First-principles data

- antiparallel bilayer SnSe$_2$ halfway between the AbC AcB and AbC BaC stackings, at +2% biaxial strain, sites lettered from the bottom, anions in capitals: optB86b-vdW (remark: not checked against measurements; sensitive to the choice of valence shells) energy relative to AbC AcB stacking 30.75 meV per unit cell, interlayer spacing between the facing atomic planes 2.990 Å
- bilayer 1T-ZrSe$_2$ with antiparallel AbC–CbA stacking order, at +4% biaxial strain, sites lettered from the bottom, anions in capitals: r²SCAN+rVV10 (remark: not checked against measurements) energy relative to AbC AcB stacking 71.07 meV per unit cell, interlayer spacing between the facing atomic planes 3.727 Å
- bilayer 1T-PtSe$_2$ with antiparallel AbC–CbA stacking order, at -2% biaxial strain, sites lettered from the bottom, anions in capitals: HSE06-D3(BJ) on r²SCAN+rVV10 geometries (remark: not checked against measurements; sensitive to the layer spacing, which this method didn't relax) energy relative to AbC AcB stacking 186.85 meV per unit cell
- antiparallel bilayer HfSe$_2$ halfway between the AbC AcB and AbC BaC stackings, at -4% biaxial strain, sites lettered from the bottom, anions in capitals: r²SCAN+rVV10 (remark: not checked against measurements) energy relative to AbC AcB stacking 12.07 meV per unit cell, interlayer spacing between the facing atomic planes 3.271 Å